{"compound": "Hf₂V₃Ir intermetallic", "space_group": "R-3m", "method": "r2SCAN", "V_zz at the Hf nucleus [×10²¹ V/m²]": -8.28, "magnitude of e²qQ/h at the Hf site [MHz]": 674, "highest-frequency Hf NQR line [MHz]": 145}
{"compound": "Ce₂Pt₂In intermetallic", "space_group": "P4/mbm", "method": "r2SCAN", "V_zz at the Pt nucleus [×10²¹ V/m²]": 31.6, "Pt-site field-gradient asymmetry parameter": 0.47}
{"compound": "TlCuOsO₅ (thallium copper osmium oxide)", "space_group": "C2/c", "method": "r2SCAN+U", "V_zz at the Os nucleus [×10²¹ V/m²]": 25.8, "Os-site field-gradient asymmetry parameter": 0.21, "magnitude of e²qQ/h at the Os site [MHz]": 536, "highest-frequency Os NQR line [MHz]": 270}
{"compound": "Mg6IrAg3", "space_group": "P21/m", "method": "r2SCAN", "V_zz at the Ir nucleus [×10²¹ V/m²]": -2.34, "Ir-site field-gradient asymmetry parameter": 0.92, "magnitude of e²qQ/h at the Ir site [MHz]": 46.2, "highest-frequency Ir NQR line [MHz]": 26.2}
{"compound": "LaRhAuGe2", "space_group": "P4/nmm", "method": "r2SCAN", "V_zz at the Au nucleus [×10²¹ V/m²]": -7.33, "Au-site field-gradient asymmetry parameter": 0.00}
{"compound": "Ba₉In₄N (barium indium nitride)", "space_group": "I4/m", "method": "r2SCAN", "V_zz at the In nucleus [×10²¹ V/m²]": 3.30, "In-site field-gradient asymmetry parameter": 0.09, "magnitude of e²qQ/h at the In site [MHz]": 61.7, "highest-frequency In NQR line [MHz]": 10.3}
{"compound": "Sr2NiPt", "space_group": "R3m", "method": "r2SCAN+rVV10", "V_zz at the Pt nucleus [×10²¹ V/m²]": 8.62, "Pt-site field-gradient asymmetry parameter": 0.00}
{"compound": "Zr₄AuC₃ (zirconium gold carbide)", "space_group": "P6₃/mmc", "method": "r2SCAN", "V_zz at the Au nucleus [×10²¹ V/m²]": -20.3, "Au-site field-gradient asymmetry parameter": 0.00, "magnitude of e²qQ/h at the Au site [MHz]": 269, "highest-frequency Au NQR line [MHz]": 134}
{"compound": "Nd2AuP3", "space_group": "Pnma", "method": "r2SCAN", "V_zz at the Au nucleus [×10²¹ V/m²]": 33.9, "Au-site field-gradient asymmetry parameter": 0.32, "magnitude of e²qQ/h at the Au site [MHz]": 449, "highest-frequency Au NQR line [MHz]": 228}
{"compound": "Ba4Ir2Ga3", "space_group": "C2/m", "method": "r2SCAN", "V_zz at the Ir nucleus [×10²¹ V/m²]": 26.5, "Ir-site field-gradient asymmetry parameter": 0.51, "magnitude of e²qQ/h at the Ir site [MHz]": 522, "highest-frequency Ir NQR line [MHz]": 272}
{"compound": "YCuAuGe₂ (yttrium copper gold germanide)", "space_group": "I-4m2", "method": "r2SCAN", "V_zz at the Au nucleus [×10²¹ V/m²]": -7.09, "Au-site field-gradient asymmetry parameter": 0.00, "magnitude of e²qQ/h at the Au site [MHz]": 93.8, "highest-frequency Au NQR line [MHz]": 46.9}
{"compound": "SrMgPt₂Ge₂ (strontium magnesium platinum germanide)", "space_group": "P-3m1", "method": "r2SCAN", "V_zz at the Pt nucleus [×10²¹ V/m²]": 15.3, "Pt-site field-gradient asymmetry parameter": 0.00}